Within HSE06, K₂Ge₂Se₅ [P2₁/c] is found to have a calculated bandgap of 2.94 eV.
Nb3AlN [Cmcm] (on the lattice of Nb3GaN) was studied in HSEsol, where its calculated bandgap equals 0.00 eV.
GaInTeS [Pm] (Pm order with 0% unlike pairs) was studied in M06-2X, where its calculated bandgap equals 3.42 eV.
Nb₃Hf₂Te₄ [Cm] was studied in HSE06, where its calculated bandgap equals 0.00 eV.
Within HSE06, Al₂PdFe₂B₂ [Cmmm] (-0.8% biaxial strain in the (001) plane) is found to have a calculated bandgap of 0.00 eV.
Within r²SCAN+D3(BJ), NbS₂ [R3̄m] (-3% uniaxial strain along [11-20]) is found to have a calculated bandgap of 0.00 eV. As measured, unstrained NbS2 (2H, P63/mmc) has a band gap of 0 eV (a metal, no gap).
Within BEEF-vdW, FePtAl [P63/mmc] is found to have a calculated bandgap of 0.00 eV.
Within LDA, ZnCdHg4Se2Te4 [C2] is found to have a calculated bandgap of 1.20 eV.
AlPt₂CaSi [P4/nmm] was studied in MS-B86bl, where its calculated bandgap equals 0.00 eV.
Pt₂TiS₅Se [Cm] (-0.75% uniaxial strain along [100]) was studied in HSE06+D3(BJ), where its calculated bandgap equals 1.28 eV.
Within PBEsol, Sn₄Cu₂NbZr [Cm] (at 16 GPa) is found to have a calculated bandgap of 0.00 eV.
Within rev-vdW-DF2, Ga₂InTeSe₂ [P3m1] (-1% biaxial strain in the (0001) plane) is found to have a calculated bandgap of 0.18 eV.
Within HSE06, ThNa₂Sb₂ [P3̄m1] (+0.75% shear strain between [1-100] and [11-20]) is found to have a calculated bandgap of 1.21 eV.
AlGaIn₂N₄ [Imm2] (+2% biaxial strain in the (001) plane, other dimensions held) was studied in r2SCAN, where its calculated bandgap equals 0.56 eV.
Within LDA, Ag2HgGeS2Se2 [Fmm2] is found to have a calculated bandgap of 0.00 eV.
Within HSEsol, VTlBr₆ [F4̄3m] is found to have a calculated bandgap of 1.20 eV.